crystal  symmetry  case  theory  result
Ba-Pd-Cd compound BaPdCd2  Cmcm, orthorhombic  -  anisotropic Eliashberg theory in r2SCAN  superconducting temperature by anisotropic Eliashberg theory in r2SCAN, with any correction for spin-orbit coupling 0.2 K
Ti3C2As  P6_3/mmc, hexagonal  -  anisotropic Eliashberg theory in r2SCAN  superconducting temperature by anisotropic Eliashberg theory in r2SCAN, with any correction for spin-orbit coupling 14.5 K
Mg6Pd  Cmcm  -  anisotropic Eliashberg theory in r2SCAN  superconducting temperature by anisotropic Eliashberg theory in r2SCAN, with any correction for spin-orbit coupling 0.0 K
Zr4N5 (zirconium nitride)  C2/m, monoclinic  -  anisotropic Eliashberg theory in r2SCAN  superconducting temperature by anisotropic Eliashberg theory in r2SCAN, with any correction for spin-orbit coupling 9.4 K
LaCuGe2 (lanthanum copper germanide)  Cmcm, orthorhombic  -  anisotropic Eliashberg theory in r2SCAN  superconducting temperature by anisotropic Eliashberg theory in r2SCAN, with any correction for spin-orbit coupling 0.3 K
CaNi4P2 (calcium nickel phosphide)  P4_2/mnm, tetragonal  -  anisotropic Eliashberg theory in r2SCAN  superconducting temperature by anisotropic Eliashberg theory in r2SCAN, with any correction for spin-orbit coupling 0.0 K
Ho2Ga3Si (holmium gallium silicide)  P6/mmm, hexagonal  spin-orbit: if heavy  anisotropic Eliashberg theory in r2SCAN  superconducting temperature by anisotropic Eliashberg theory in r2SCAN, with any correction for spin-orbit coupling 0.5 K
BaRu2Ge2 (barium ruthenium germanide)  Fddd, orthorhombic  -  anisotropic Eliashberg theory in r2SCAN  superconducting temperature by anisotropic Eliashberg theory in r2SCAN, with any correction for spin-orbit coupling 0.0 K
Mg-Rh-Ag compound Mg6RhAg5  Immm, orthorhombic  -  anisotropic Eliashberg theory in r2SCAN  superconducting temperature by anisotropic Eliashberg theory in r2SCAN, with any correction for spin-orbit coupling 0.0 K
Y3Pd20P6 (yttrium palladium phosphide)  Fm-3m, cubic  -  anisotropic Eliashberg theory in r2SCAN  superconducting temperature by anisotropic Eliashberg theory in r2SCAN, with any correction for spin-orbit coupling 1.0 K
Pb3As2 (lead arsenide)  R-3m, rhombohedral  -  Allen and Dynes's formula (on r2SCAN's linear response, with PBEsol's spin-orbit correction)  superconducting temperature by anisotropic Eliashberg theory in r2SCAN, with any correction for spin-orbit coupling 0.8 K; superconducting temperature by isotropic Eliashberg theory 0.8 K; coherence length without defects in r2SCAN, with any correction for spin-orbit coupling 549 nm